Calculated properties

crystal	space group	method	result
Rb2Sm2PaTe6	C2/m	r²SCAN+rVV10	nearest neighbours (Pa–Te) 3.09 Å; nearest neighbours (Sm–Te) 3.14 Å; nearest neighbours (Rb–Te) 3.63 Å
Tl2Pu2HfSe6	C2/m	r²SCAN+rVV10	nearest neighbours (Hf–Se) 2.69 Å; nearest neighbours (Pu–Se) 2.90 Å; nearest neighbours (Tl–Se) 3.23 Å